DFT results

Al3CrO6 (Pc, No. 7) | r2SCAN+U | rms displacement of Al along the a axis at 298 K: 0.055 Å | rms vibrational amplitude of Al in the b direction at 298 K: 0.054 Å | rms vibrational amplitude of aluminum in the c direction at 298 K: 0.056 Å | rms displacement of Cr along the a axis at 298 K: 0.049 Å | rms vibrational amplitude of Cr in the b direction at 298 K: 0.048 Å | rms vibrational amplitude of chromium in the c direction at 298 K: 0.048 Å
BaCa2O3 (P-3m1, No. 164), n-type carriers | HSE06 with spin–orbit coupling | (PF/τ)_max (300 K): 12 ×10¹⁰ W/(m K² s) | (PF/τ)_max (600 K): 34 ×10¹⁰ W/(m K² s) | (PF/τ)_max (900 K): 57 ×10¹⁰ W/(m K² s)